Calculated properties

Compound  Space group  Case  Functional  Remark  Result
Ga3 La1 Sc2  P4/mmm, #123  +1.6% biaxial strain in the (001) plane, other dimensions held  WC  -  calculated band gap 0.00 eV
Sb3GaN2As2  Amm2  -  vdW-DF2  -  ΔHf 0.41 eV atom⁻¹
Ge2 S2 Se1 Sn2 Te1  Pm, #6  -  DFT-LDA  -  electron effective mass m* 0.48 mₑ
In2 Ni1  Fm-3m, #225  -  PET-OMAD-S (machine-learned potential)  -  Poisson's ratio from the Hill-averaged bulk and shear moduli 0.306; longitudinal sound velocity vl (polycrystalline) 4.071 km s⁻¹; transverse acoustic velocity vT in polycrystalline form 2.154 km s⁻¹; Debye characteristic temperature from elastic data 267.8 K
Al1 Ni4 P1 Pd1  P4/mmm, #123  -  SevenNet-0 (machine-learned potential)  -  ΔHf -0.57 eV atom⁻¹
Ag1 Ga1 O8 Se2  C2/m, #12  -  HSE06 hybrid DFT  -  calculated density 4.532 g cm⁻³; avg. NN distance rNN 1.719 Å; unit cell dimension a 8.294 Å; length of lattice vector b 5.396 Å; c-axis lattice parameter 7.591 Å; lattice angle β of the conventional cell 88.96 °
O1 Sc1 Y3  Pm-3m, #221  -  WC  -  electronic density of states near the Fermi level (within about 0.2 eV) 1.147 states/eV per atom; Voigt–Reuss–Hill shear modulus 33.09 GPa; Young's modulus E in the Hill approximation 86.30 GPa; C11 94.64 GPa; C12 62.75 GPa; C44 53.71 GPa
Mo3ZrSe8  P-3m1  -  rVV10  -  average volume per atom 22.3 Å³/atom
MgCdSTe  P3m1  +0.5% uniaxial strain along [0001]  HSE06 hybrid DFT  -  calculated band gap 1.53 eV
In3 Ir2 Pd1  P4/mmm, #123  -  r2SCAN meta-GGA  -  electronic density of states near the Fermi level (within about 0.4 eV) 0.261 states/eV per atom; highest zone-center phonon frequency of the computed cell 192.7 cm-1
Ga1 Li1 S1 Se1  I2_12_12_1, #24  -  CHGNet 0.3.0 (machine-learned potential)  -  lowest zone-center optical phonon frequency (negative if imaginary) 42.80 cm-1
Al2 Mg1 O6 Ti1  R3, #146  -3.6% uniaxial strain along [0001]  r2SCAN meta-GGA  -  average volume per atom 9.1 Å³/atom
Bi1 Co4 Ga2 Nb4 Sb1  I-4, #82  -  vdW-DF2  -  hole effective mass (harmonic mean over directions) 0.603 mₑ
Mo3WO12  Cm  -1.2% biaxial strain in the (001) plane  PET-MAD-S 1.6 (machine-learned potential)  -  average volume per atom 14.0 Å³/atom
tetrapalladium sulfide (Pd4S)  P-42_1c, #114  +1% uniaxial strain along [110]  r2SCAN meta-GGA  -  average volume per atom 14.9 Å³/atom
SrTl  Pm-3m  -  DFT (PBEsol)  -  electronic density of states near the Fermi level (within about 0.2 eV) 0.586 states/eV per atom; Fermi-surface average of vF 7.577 10⁵ m/s
Bi3 Fe1 O1  Pm-3m, #221  -  DFT (PBEsol)  not the ground state  electronic density of states near the Fermi level (within about 0.2 eV) 1.401 states/eV per atom; maximum local spin moment 3.065 μB
S5 Se5 Sn1 Ti4  P3m1, #156  -  DFT-LDA  -  electronic density of states near the Fermi level (within about 0.4 eV) 0.341 states/eV per atom
Ga3 In1 P4  Pmm2, #25  -  r2SCAN meta-GGA  -  calculated density 4.318 g cm⁻³; avg. NN distance rNN 2.384 Å; unit cell dimension a 3.927 Å; length of lattice vector b 7.877 Å; c-axis lattice parameter 5.568 Å; average P-site bond length (4 nearest neighbors) 2.411 Å
At6 F3 La1 Sc2  Cm, #8  -  r2SCAN+D3(BJ)  -  calculated density 7.386 g cm⁻³; avg. NN distance rNN 2.699 Å; unit cell dimension a 7.056 Å; length of lattice vector b 12.24 Å; c-axis lattice parameter 8.384 Å; lattice angle β of the conventional cell 106.3 °
As1 Ba1 Pt2  I-42d, #122  -1% uniaxial strain along [110]  HSE06 hybrid DFT  doubtful  electronic density of states near the Fermi level (within about 0.2 eV) 0.210 states/eV per atom
As1 Sc2 Te1  P6_3/mmc, #194  -  DFT (PBEsol)  -  bulk resistivity at room temperature 24.4 μΩ-cm
Au1 Bi1 Te2  R-3m, #166  -  GAM  -  C44 -11.53 GPa
LaCN2I  P21/m  -  DFT-LDA  -  ΔHf -1.27 eV atom⁻¹